Computed values

According to PBEsol, GaN in the NaCl (B1) structure containing 8.33% zinc and 4.17% tantalum on the metal sites (no applied stress, one SQS realization with cell contents Ga42Zn4Ta2N48) (remark: the same calculation in r2SCAN+rVV10 missed its lab check) has an energy difference from the wurtzite phase, E − E_wurtzite of 759.7 meV per formula unit. According to r2SCAN+rVV10, the reaction Si-O + H2O → Si-OH + H-O of one molecule with one Si-O bond in non-crystalline SiOₓ of composition x = 1.75 (Si40O70 cell) (in the cleavage product of an individual 1.63 Å Si–O bond chosen for a low-lying transition state, target Si bearing 4 O, departing O shared by 2 Si, bridging angle 137°) (remark: the glass is a bond-switching model) has a Si–O distance (attacked atom to leaving atom) of 2.68 angstrom, a r(Si_attacked–O_molecule) of 1.61 angstrom, a distance between the O of the molecule and the transferred H of 3.24 angstrom and a distance of the transferred hydrogen atom from the leaving oxygen atom of 0.97 angstrom. At the ωB97M-V//ωB97X-D3(BJ) level, the gas-phase ion-pair formation e⁻ + GaMe2(NMe3) → GaMe2⁻ + NMe3⁺ + e⁻ (remark: not checked against measurements) shows a thermodynamic threshold energy at 0 K of 7.47 eV. At the PBE0-D3(BJ)/SMD//B3LYP-D4 with 12 explicit outer waters level, the reversible dissociation of C5H11NO2S(aq) to C5H10NO2S⁻(aq) and H⁺(aq) (ligand, in any protonation state: L-methioninate) (remark: the method's mean absolute error on like measurements is 1.6 log units) shows a dissociation constant (pKa, 25 °C) of 8.7. At the r2SCAN on r2SCAN+rVV10 geometries level, a surface Zn atom (bonded to 3 O, and to Cl of the adsorbate; 1.7 Å below the adsorbate-free surface's top heavy atom) beside intact adsorbed Si2Cl6 on bare a-InGaZnO4 (at a coverage of 0.86/nm²) (remark: one small patch, and a learned potential made the glass; at best metastable, as a reacted form is lower) shows a Q_Bader of Zn (ground state) of 1.28 e and a QTAIM charge of Zn in the presence of the core hole, including the hole's charge of 1.86 e. According to r2SCAN ΔSCF on HSE06 geometries, an Al atom (bonded to 5 O at 1.74 to 2.13 Å; 3.5 Å from the defect's centre; 5.2 Å into the amorphous Al2O3 from the interface) at an O vacancy (charge +2; 5.8 Å into the amorphous Al2O3 from the interface) in a stack of Al2O3 on cation-terminated In0.5Ga0.5As(001) (remark: atoms' shifts narrowly missed their lab check; one small model of the interface; the alloy is an ordered stand-in; atoms move off their sites; the frozen core made Al's shifts 12% off in test molecules) has an Al 2p core-level shift with respect to the mean binding energy in the interior of a-Al2O3 without the defect of 0.49 eV. At the r2SCAN+rVV10 level, a surface Rh atom (bonded to 9 Rh, and to S of the adsorbate; 0.1 Å above the adsorbate-free surface's top heavy atom) beside reacted thiophene (rearranged) on clean Rh(111) (at a coverage of 1.01/nm²) (remark: other products may be lower) shows a smallest bond length d(Rh–Rh) of 2.68 angstrom, a maximum bond distance r_max(Rh–Rh) of 2.74 angstrom and a Rh(surface)-S(adsorbate) bond distance of 2.25 angstrom. At the harmonic transition-state theory on optB88-vdW//rev-vdW-DF2 level, H loss from adsorbed CH2CH to give C2H2* and H* on β-Mo2N(001) with Mo/N termination (remark: the same calculation in rev-vdW-DF2 missed its lab check on barriers) shows a log₁₀ of the forward rate constant kf (s⁻¹) at 200 °C of 9.8, a log₁₀ of the forward rate constant kf (s⁻¹) at 300 °C of 10.4, a log₁₀ of the forward rate constant kf (s⁻¹) at 400 °C of 10.8 and a log10 of the site-normalized backward rate constant in s⁻¹ at unit coverages, 300 °C of 9.1.